Crystal & Space group & Case & Theory & Remark & Result \\
\hline
fluorinated α-Al2O3(0001), with 10.2 F per nm² & - & ligand transfer F* + SiCl3(CH3) → Cl* + SiFCl2(CH3), which hands Cl to a top Al atom (originally bonded to 2 O and 2 F), 1.37 nm² cell & r2SCAN+rVV10 & this method missed its lab check on barriers; the barrier may be largely the molecule's release from another site; the starting site has a lower form & activation energy Ea, referenced to the adsorbed state 0.59 eV; transition-state energy vs. reactants at infinite separation 0.05 eV; reverse barrier from the adsorbed products 0.62 eV \\
amorphous In-Ga-Zn oxide (In:Ga:Zn = 5:1:6) & - & Ga atom (bonded to 4 O; 3.84 Å from the defect) at an O vacancy holding one H (charge -1; as H on metal; the missing O was bonded to 4 Zn; nearest metals Zn at 1.8 Å, Zn at 1.9 Å, Zn at 2.1 Å, Zn at 2.1 Å and Ga at 3.5 Å) & DFT (r2SCAN) & not checked against measurements; a learned potential made the glass; it may ionize in a larger cell; metals trap two of the electrons, and in HSE06 such forms are almost never as stable as charge +1; without the cell's charged background, about 0.2 eV higher per unit of positive charge; with the core hole its sign may differ & Ga 1s binding energy shift in the initial-state approximation, relative to the Ga mean in the pristine film 0.19 eV; Ga 1s binding energy shift in the initial-state approximation, relative to the same atom without the defect -0.21 eV \\
Ge(100)-(2×1), with one H on each dimer atom & - & C atom (in C4H12NSi; bonded to 2 H, N and C; one of 2 alike) of the adsorbed product of the step Ge-H* + SiH2(NEt2)2 → Ge-SiH2(NEt2)* + HNEt2, coverage 0.78 per nm² & r2SCAN on r2SCAN+rVV10 geometries & the product may have lower forms & Bader charge on C in the ground state 0.44 e; QTAIM charge of C in the presence of the core hole, including the hole's charge -0.72 e; increase in the adsorbate's Bader electron population with the core hole (an overestimate of the charge transfer) 0.27 \\
monoclinic hafnium oxide & - & (Ta_{Hf} + C_{O}) complex, charge +2, spin 1/2, on the O site with 3 Hf at a mean 2.08 Å, about C1 symmetry, nucleus: C with 1 O at 1.44 Å, 1 Ta at 2.05 Å and 1 Hf at 2.28 Å, part of the defect and with the most spin & r2SCAN on HSE06 geometries & in a test radical the isotropic part was over 25% off the all-electron value & ¹³C Fermi contact term a 151 MHz; ¹³C anisotropic hyperfine parameter b (A∥ = a + 2b) 64.3 MHz \\
CH3N(CH)CH2CH2N(CH3)CH3(a) → CH3N(CH3)CH2CH2NCH3(a) + CH(a) at the Al-terminated Ni2Al3(10-11) surface & - & - & harmonic transition-state theory on r2SCAN+rVV10//rev-vdW-DF2 & the same calculation in rev-vdW-DF2 missed its lab check on barriers & base-10 logarithm of the forward reaction rate constant in s⁻¹ at 200 °C 6.3; base-10 logarithm of the forward reaction rate constant in s⁻¹ at 300 °C 7.6; base-10 logarithm of the forward reaction rate constant in s⁻¹ at 400 °C 8.5; 300 °C reverse rate constant per site at unit coverages, log10(k/s⁻¹) -10.8 \\
amorphous Ga-Zn-O with Ga:Zn = 2:1 & - & O atom (bonded to 2 Ga and 1 Zn at 1.80 to 2.13 Å), undefected host, quenched structure no. 7 & r2SCAN with semicore states & such values missed their lab check; a learned potential made the glass & oxygen-17 quadrupolar coupling C_Q 5.20 MHz \\
gaseous NiCl2(tmeda) & - & name: dichloro(tetramethylethylenediamine)nickel & ωB97M-V//ωB97X-D3(BJ) & not checked against measurements & vertical ionisation energy (VIE) 8.83 eV; VEA 0.51 eV; adiabatic electron affinity including structural rearrangement of the anion 1.02 eV; vertical detachment energy of the rearranged anion 2.18 eV \\
MoN (molybdenum mononitride) & Pnma, No. 62 & point defect Sn_{Mo}, Δμi ≤ 0 and vacancy E_f ≥ 0 as the only bounds on the rich limits, no limits from other compounds & DFT (r2SCAN) & not checked against measurements; the perfect host can distort, which makes this less sure & defect formation energy of dissolved Sn, Mo-rich chemical potentials, bulk Sn reference 4.15 eV; defect formation energy of dissolved Sn, N-rich chemical potentials, bulk Sn reference 3.13 eV \\